Calculated properties

r2SCAN meta-GGA predicts that Ru2Cu4Si in No. 139 has an enthalpy of formation of -0.1 eV/atom.
r2SCAN meta-GGA gives ZnGa2TiO6 in R3 an enthalpy of formation of -2.3 eV/atom.
r²SCAN+rVV10 predicts that BiInO3 in No. 4 has an enthalpy of formation of -1.6 eV/atom.
r²SCAN+rVV10 gives RbCdInBi2 in P2/m an enthalpy of formation of -0.3 eV/atom.
r²SCAN+rVV10 predicts that LiBiS2 in No. 164 has an enthalpy of formation of -0.8 eV/atom.
r2SCAN meta-GGA predicts that Mg3MnScN4 in No. 119 has an enthalpy of formation of -0.9 eV/atom.
r²SCAN+U gives Ca3Co2O5 in No. 31 an enthalpy of formation of -2.5 eV/atom.
r²SCAN+rVV10 predicts that VSb2Se7 in No. 2 has an enthalpy of formation of -0.4 eV/atom.
r²SCAN+rVV10 gives FeIn2SiSe6 in No. 5 an enthalpy of formation of -0.5 eV/atom.
r²SCAN+U predicts that NaAlV3O8 in No. 166 has an enthalpy of formation of -2.4 eV/atom.
r2SCAN meta-GGA predicts that GaHf2O4 in No. 2 has an enthalpy of formation of -3.2 eV/atom.
r2SCAN meta-GGA predicts that Ti4Ta5Zn4Sn6Ge2 in No. 127 has an enthalpy of formation of -0.1 eV/atom.
r2SCAN meta-GGA gives PdSi2P3 in No. 44 an enthalpy of formation of -0.3 eV/atom.
r2SCAN meta-GGA gives Gd2Mg2O5 in Pnnm an enthalpy of formation of -3.3 eV/atom.
r2SCAN meta-GGA gives RbAgFeF6 in Imma an enthalpy of formation of -2.3 eV/atom.
r2SCAN meta-GGA predicts that C15 LaNi2 in No. 227 has an enthalpy of formation of -0.3 eV/atom. In experiments on LaNi2 (phase not stated), the formation enthalpy is -59.9 kJ/mol.
r²SCAN+U predicts that LiVPO4 in No. 62 has an enthalpy of formation of -2.5 eV/atom.
r²SCAN+rVV10 predicts that Ta2Ni7Se in P4/nmm (no spin) has an enthalpy of formation of -0.3 eV/atom.
r²SCAN+rVV10 gives Y6As5S in No. 151 an enthalpy of formation of -1.9 eV/atom.
r2SCAN meta-GGA predicts that TmFePd6 in No. 123 has an enthalpy of formation of -0.5 eV/atom.
r²SCAN+U predicts that BaNi2TiO6 in No. 140 has an enthalpy of formation of -1.9 eV/atom.
r²SCAN+rVV10 gives VSb3S6 in No. 31 an enthalpy of formation of -0.5 eV/atom.
r²SCAN+rVV10 gives MnCuZnP2 in No. 12 an enthalpy of formation of -0.3 eV/atom.
r2SCAN meta-GGA gives NiRhAl2 in No. 123 an enthalpy of formation of -0.9 eV/atom.